Calculated properties

* GeTi$_{5}$ (space group Cmmm): AM05 electronic DOS in a window of about ±0.4 eV centered on the Fermi energy 1.300 states/eV per atom
* AsHfPZr (space group P-6m2): rVV10 electronic DOS in a window of about ±0.4 eV centered on the Fermi energy 0.288 states/eV per atom
* Ge$_{2}$Hf$_{2}$Ru (space group P4/mbm): r2SCAN electronic DOS in a window of about ±0.4 eV centered on the Fermi energy 0.354 states/eV per atom
* Ca3Pd2 (space group R-3), neutral B interstitial, 30-atom cell: r2SCAN+D3(BJ) electronic DOS in a window of about ±0.4 eV centered on the Fermi energy 0.429 states/eV per atom